First-principles data

A neutral V_Si center in Ge5Si (No. 156) (supercell of 24 atoms, under germanium-rich conditions) was studied in AM05 (remark: doubtful), where its E_form equals 2.2 eV.
A neutral V_Ti center (site 1 of 2) in MoN5Ti4 (No. 12) (30-atom supercell, referenced to the pure elements) was studied in DFT-r2SCAN, where its E_form equals 2.9 eV.
Within DFT (LDA), a neutral V_O center (6-fold site) in KNbO3 (No. 38) (30-atom supercell, referenced to the pure elements) (remark: doubtful: it includes the strain energy of another functional's geometry) is found to have an E_form of 5.6 eV.
A neutral Ba interstitial in BaThBr6 (Pmma) (32-atom cell, from the pure elements) was studied in SevenNet-l3i5 (machine-learned potential) (remark: doubtful: it includes the strain energy of another functional's geometry), where its E_form equals -1.1 eV.
Within SevenNet-0+D3(BJ) (machine-learned potential), a neutral O vacancy (next to 4 Mg and 2 Zn) in Mg3ZnO4 (Pm-3m) (32-atom cell, from the pure elements) is found to have an E_form of 6.3 eV.
A neutral V_Se center (site 1 of 4) in MoNbSe4 (No. 164) (36-atom supercell, referenced to the pure elements) was studied in PET-OMat-S (machine-learned potential) (remark: doubtful: it includes the strain energy of another functional's geometry), where its E_form equals 2.3 eV.
Within PET-OMAD-S+D3(BJ) (machine-learned potential), a neutral V_Pb center in O3PbTi (No. 99) (30-atom supercell, referenced to the pure elements) is found to have an E_form of 4.7 eV.
Within DFT-PBEsol, a neutral O interstitial in Ca3SiO (Imma) (30-atom cell, from the pure elements) is found to have an E_form of -4.0 eV.
Within DFT-PBE, a neutral As_Si center in As4Si3 (No. 215) (supercell of 28 atoms, under silicon-rich conditions) (remark: doubtful: it includes the strain energy of another functional's geometry) is found to have an E_form of 0.8 eV.
Within DFT (LDA), a neutral V_Pt center in L10 CoPt (No. 123) (supercell of 32 atoms, under cobalt-rich conditions) (remark: doubtful: it includes the strain energy of another functional's geometry) is found to have an E_form of 2.5 eV.
Within PET-OMat-S (machine-learned potential), a neutral As_Mn center in AsMnNa (No. 129) (24-atom supercell, referenced to the pure elements) is found to have an E_form of 1.0 eV.
Within PET-OMat-S (machine-learned potential), a neutral V_Ga center in beta-GaS (supercell of 32 atoms, under gallium-rich conditions) (remark: doubtful: it includes the strain energy of another functional's geometry) is found to have an E_form of 3.0 eV.
Within MACE-MPA-0 (machine-learned potential), a neutral V_Al center in AlCu3In2O6 (No. 164) (48-atom supercell, referenced to the pure elements) is found to have an E_form of 7.6 eV.
A neutral Se vacancy (site 2 of 4) in MoSSe (P3m1) (36-atom cell, from the pure elements) was studied in PET-OMat-S+D3(BJ) (machine-learned potential), where its E_form equals 3.0 eV.
A neutral Hf_Ta center (site 1 of 2) in C4HfTa3 (No. 166) (32-atom supercell, referenced to the pure elements) was studied in PET-OMAD-S (machine-learned potential), where its E_form equals -0.8 eV.
A neutral Pd_Zn center (next to 8 Cd, 2 Pt and 2 Zn) in Cd4PdPtZn2 (No. 25) (32-atom supercell, referenced to the pure elements) was studied in SevenNet-l3i5 (machine-learned potential), where its E_form equals -0.6 eV.
A neutral N_i center in C5Ti8 (No. 166) (supercell of 26 atoms, under titanium-rich conditions) was studied in r2SCAN+D3(BJ), where its E_form equals -4.2 eV.
Within PET-OMat-S (machine-learned potential), a neutral V_C center (next to 1 Nb, 1 Ta and 4 Ti) in C3NbTaTi (No. 107) (30-atom supercell, referenced to the pure elements) is found to have an E_form of 0.5 eV.
A neutral V_Ga center (site 5 of 5) in Al2As5Ga5P2 (No. 8) (42-atom supercell, referenced to the pure elements) was studied in SevenNet-l3i5 (machine-learned potential), where its E_form equals 2.9 eV.
A neutral Y_Zr center in a sheet of Cl2YZr (36-atom supercell, referenced to the pure elements) was studied in PET-OMAD-S (machine-learned potential), where its E_form equals -0.4 eV.
Within DFT-r2SCAN, a neutral Pt_Pd center in Fe6PdPt (No. 123) (32-atom supercell, referenced to the pure elements) (remark: doubtful: it includes the strain energy of another functional's geometry) is found to have an E_form of -0.6 eV.
Within PET-MAD-S 1.6 (machine-learned potential), a neutral Cd_Pb center (site 1 of 4) in CdPb4STe4 (No. 8) (30-atom supercell, referenced to the pure elements) is found to have an E_form of 0.3 eV.
A neutral Br vacancy in Zn2PBr (R3m) (28-atom cell, from the pure elements) was studied in PBE+D3, where its E_form equals 3.5 eV.
A neutral Si_Sn center in Ge4Si5Sn (No. 44) (50-atom supercell, referenced to the pure elements) was studied in DFT-r2SCAN, where its E_form equals -0.4 eV.
A neutral Pt-on-Te antisite in PtTe2 (P-3m1) (27-atom cell, Pt-rich) was studied in SevenNet-0 (machine-learned potential), where its E_form equals 0.2 eV.
A neutral Ga vacancy (site 1 of 3) in Ga3AlO6 (Cm) (30-atom cell, from the pure elements) was studied in DFT-PBE, where its E_form equals 9.0 eV.
Within DFT-PBEsol, a neutral V_O center in Na2O4Se (No. 70) (28-atom supercell, referenced to the pure elements) (remark: doubtful: it includes the strain energy of another functional's geometry) is found to have an E_form of 1.3 eV.
A neutral S vacancy (site 2 of 3) in K3Na3B2S6 (P-1) (28-atom cell, from the pure elements) was studied in rSCAN (remark: doubtful: it includes the strain energy of another functional's geometry), where its E_form equals 4.1 eV.
Within DFT-PBEsol, a neutral N vacancy (site 2 of 2) in δ-MoN (P63mc) (32-atom cell, N-rich) is found to have an E_form of 2.1 eV.
Within SevenNet-0 (machine-learned potential), a neutral H_i center in CdGaInSe4 (No. 82) (35-atom supercell, referenced to the pure elements) is found to have an E_form of 0.4 eV.
A neutral O_i center in MoSeTe3W (No. 156) (24-atom supercell, referenced to the pure elements) was studied in DFT (LDA) (remark: doubtful: it includes the strain energy of another functional's geometry), where its E_form equals 0.2 eV.
Within DFT-PBEsol, a neutral Si_Ge center in CGeSi2 (No. 115) ((001) biaxial strain ε = -1% (indexed on the ordered crystal's axes), 32 atoms per cell, elemental reference states) (remark: doubtful: it includes the strain energy of another functional's geometry) is found to have an E_form of -0.2 eV.